Calculated properties

LiCu (space group P4/mmm) / MACE-MPA-0 (machine-learned potential) (remark: doubtful: the cell and its end members may not have kept one structure) / energy of mixing from Li and Cu in the Fm-3m structure -24.66 meV/atom